Computed values

* LaNdBi2 in R-3m: PET-OMat-S (machine-learned potential) (remark: without LO-TO splitting) highest phonon wavenumber at q = 0 (without LO–TO splitting) 128 1/cm
* Cu3GeTe in Pmmm: PBE N(E) within ~0.2 eV of EF 0.570 states/eV per atom
* ordered Mg0.5Zn0.5O in P-4m2, +1.2% biaxial strain in the (001) plane: PBEsol average electron effective mass 0.26 m_0
* ZrGeSi2O8 in Pm: MACE-MPA-0 (machine-learned potential) frequency of the lowest Γ-point optical mode (negative values denote imaginary frequencies) 144.9 1/cm